DFT results

Formula  System  Method  Remark  Initial-state O 1s binding-energy shift (relative to its element's mean in the defect-free film) [eV]  Initial-state O 1s binding-energy shift (relative to the same atom without the defect) [eV]
amorphous InGaZnO4 of low density (5.53 g/cm³)  O atom (bonded to 1 In, 1 Ga and 2 Zn; 2.87 Å from the defect) at interstitial H (charge -1; as a hydroxyl; nearest metals Zn at 2.3 Å, Zn at 2.4 Å, Ga at 3.0 Å, In at 3.0 Å and Zn at 3.0 Å)  DFT-r2SCAN  not checked against measurements; a learned potential made the glass; metals trap two of the electrons, and in HSE06 such forms are almost never as stable as charge +1; includes a lasting rearrangement of the glass; without the cell's charged background, about 0.2 eV higher per unit of positive charge; with the core hole its sign may differ  0.35  -0.40